First-principles data

[r²SCAN] 4H-silicon carbide, oxygen–boron complex (O_i–B_C), in its lowest form at each charge (remark: not checked against measurements): minimum principal component of the elastic dipole tensor, charge state +2, Fermi level at the valence band maximum (positive for expansion) = 5.5 eV, intermediate principal value of the elastic dipole tensor (positive = expansive) for charge state +2, Fermi level at the VBM = 16.5 eV, highest principal component of the elastic dipole tensor, P_max (charge state +2, Fermi level at the valence band maximum, positive for expansion of the host) = 29.4 eV